Simulation summary

## Hg2 Mg1 Se4 Zn1 (space group I-4, tetragonal)
OFR2 results
ΔE<sub>mix</sub> vs. I-42d HgZnSe<sub>2</sub> and I-42d HgMgSe<sub>2</sub>: 2.626 meV/atom